Benchmark for pyrochlore Pr2Zr2O7

Density. Calculations give 6.18 g/cm³ with DFT-HSE06, 6.17 g/cm³ with r²SCANh and 6.14 g/cm³ with DFT-r2SCAN. Measurements give 6270 kg/m³, or 6.27 g/cm³.

Lattice thermal conductivity at 300 K. Calculations give 1.9 W/(m K) with DFT-r2SCAN. Measurements give 1.5 W/(m K) (thermal conductivity).